Hf2Ti3Rh [R-3m], Vac_Hf^× defect, periodic cell with 24 atoms | r²SCAN | average displacement of first-nearest-neighbor atoms away from the defect site 0.056 Å | max. displacement of host atoms 0.099 Å
ZrPt2Ag [I4/mmm], Ir_Pt defect, sublattice concentration 1/16 | HSE03 | D(E) averaged from about 0.4 eV below to about 0.4 eV above EF 0.324 states/eV per atom
Ir3RhIn4 [I4/mmm] | r²SCAN | D(E) averaged from about 0.4 eV below to about 0.4 eV above EF 0.452 states/eV per atom
NbMoCo4(10-10) surface [P-3m1], 4.0 Å thin film | LDA+SOC | D(E) averaged from about 0.2 eV below to about 0.2 eV above EF 1.451 states/eV per atom | maximum absolute site-resolved orbital moment m_orb 0.038 Bohr magnetons
PtNi5Ga2 [I4/mmm], Al_Ga defect, sublattice concentration 1/8 | GGA-PBEsol | D(E) averaged from about 0.4 eV below to about 0.4 eV above EF 0.963 states/eV per atom | spin polarisation of the electronic states near the Fermi level -26.32 % | total magnetic moment per cell 5.873 Bohr magnetons | maximum local spin moment 0.330 Bohr magnetons
Al7P2As3Sb2 [R3m], Al_i^× defect, periodic cell with 56 atoms | LDA (remark: doubtful) | total magnetic moment per cell 0.000 Bohr magnetons | maximum local spin moment 0.000 Bohr magnetons
La2Cu3GaGe4 [P-4m2] | SOGGA | D(E) averaged from about 0.4 eV below to about 0.4 eV above EF 0.279 states/eV per atom
CoCuIn3 [P3m1], (11-20) surface, 6.6 Å film | vdW-DF3-opt1 | WF 4.54 eV
MgRhSb(110) surface [F-43m], 10.9 Å thin film | GGA-PBEsol | WF 4.23 eV
LiZnCl3 [Cmc2_1] | CHGNet 0.3.0+D3(BJ) (machine-learned potential) | volume 21.8 Å³ per atom
LuSn2(001) surface [Cmcm], 8.5 Å thin film | GGA-PBEsol | D(E) averaged from about 0.2 eV below to about 0.2 eV above EF 0.516 states/eV per atom
Y2RhNi3Ga4 [C222], Co_Ni defect (4-fold site), sublattice concentration 1/9 | LDA (remark: doubtful: it includes the strain energy of another functional's geometry) | substitutional energy 0.33 eV
La3LuCr4C2Si4 [Amm2] | GGA-PBEsol | D(E) averaged from about 0.4 eV below to about 0.4 eV above EF 0.849 states/eV per atom | enthalpy of mixing ΔH_mix from the I4/mmm end members La2Cr2CSi2 and Lu2Cr2CSi2 13.66 meV/atom
IrCo(0001) surface [R-3m], 8.3 Å thin film | GGA-PBEsol | D(E) averaged from about 0.2 eV below to about 0.2 eV above EF 1.535 states/eV per atom | spin polarisation of the electronic states near the Fermi level -34.07 % | maximum local spin moment 1.816 Bohr magnetons
SrSnTeO6(11-20) surface [P312], 10.7 Å thin film | HISS+SOC (remark: doubtful: it includes the strain energy of another functional's geometry) | surface energy per unit area 1.37 J m-2
CoNi2Si6(100) surface [C2/m], 3.8 Å thin film | GGA-PBEsol | WF 4.73 eV
dipotassium hexaiodoplatinate [P4/mnc], Se_I defect (5-fold site), sublattice concentration 1/24 | HSE | total magnetic moment per cell 1 Bohr magnetons | maximum local spin moment 0.499 Bohr magnetons
MgGa2SiN4 [I-42m], In_Ga defect, sublattice concentration 1/10 | GGA-PBEsol | computed largest Eg near the Fermi energy 2.555 eV | computed HOMO-LUMO energy gap ΔEHL 2.555 eV
KCr3O8 [P-1], neutral O vacancy (site 2 of 3), 36-atom cell | optB88-vdW (remark: doubtful) | computed largest Eg near the Fermi energy 0.297 eV
SrPtCu4 [P-6m2], Eu substituting for Sr, 1 in 6 | r²SCAN | D(E) averaged from about 0.4 eV below to about 0.4 eV above EF 0.479 states/eV per atom | spin polarisation of the electronic states near the Fermi level 42.37 % | total magnetic moment per cell 6.994 Bohr magnetons | maximum local spin moment 6.759 Bohr magnetons
Mg2MnI6 [P-31m] | rVV10 (remark: doubtful) | mh* (harmonic average over directions) 0.795 m₀
UAsTe(100) surface [P4/nmm], 6.1 Å thin film | SCAN+rVV10 (remark: doubtful: the cells may be in different spin or electronic states, so their differences needn't come from the stated change) | D(E) averaged from about 0.2 eV below to about 0.2 eV above EF 0.765 states/eV per atom | spin polarisation of the electronic states near the Fermi level 93.25 %
BaBiSb [C2/c] | HSE | volume 34.5 Å³ per atom
tungsten(IV) oxide(111) surface [Fm-3m], 14.1 Å thin film | HSE12s | D(E) averaged from about 0.2 eV below to about 0.2 eV above EF 1.168 states/eV per atom
OsRuP4(110) surface [P2/m], 5.0 Å thin film | HSE (remark: doubtful: it includes the strain energy of another functional's geometry) | surface energy per unit area 1.16 J m-2
Al8P2As3Sb3 [Cm], neutral Al vacancy (site 1 of 8), 32-atom cell | r²SCAN | average displacement of first-nearest-neighbor atoms away from the defect site -0.208 Å | max. displacement of host atoms 0.498 Å
YGe [I4_1/amd] | LDA | D(E) averaged from about 0.2 eV below to about 0.2 eV above EF 0.709 states/eV per atom
Cr8Rh [I4/mmm], (101) surface, 5.4 Å film | r2SCAN+rVV10 | D(E) averaged from about 0.2 eV below to about 0.2 eV above EF 0.980 states/eV per atom
CaSiN2 [I-42d] | r2SCAN+D3(BJ)-ATM | E_form -1.49 eV/atom
CdHgSSe(100) surface [Pmn2_1], 10.6 Å thin film | Stillinger-Weber (force field) | surface energy per unit area 0.72 J m-2
RhCoCuAl3 [Amm2] | MS-B86bl (remark: doubtful: it includes the strain energy of another functional's geometry) | E_form -0.66 eV/atom
TiCoAgAl [P4mm], neutral Co vacancy, 32-atom cell, from the pure elements | PET-OMat-S (machine-learned potential) | energy of formation 1.49 eV